## hydrogen-passivated Ge(100)-2×1 surface with one hydrogen atom on each dimer atom, etch step F2(g) → F (on a further Ge) + F (on the site's own Ge), with none of the surface's bonds parted, though Ge-Ge is stretched to 3.0 Å (the first reaction of F2 near the Ge-Ge back bond of (*Ge)2(*GeH)GeH), computational cell spanning 1.28 nm² in the surface plane
r2SCAN+rVV10 results
ZPE(product) − ZPE(separated reactants): 0.03 eV

## dimer-reconstructed Si(100)-(2×1) surface with each dimer atom capped by one F, etch step (*O)(*Si)(*SiF)SiF + F(g) → (*O)(*Si)SiF2 + *SiF• (F• breaking the Si-Si dimer bond; O inserted in one of its back bonds), simulation cell with a 1.18 nm² cross-section parallel to the surface
r2SCAN+rVV10 results
ZPE(product) − ZPE(separated reactants): 0.06 eV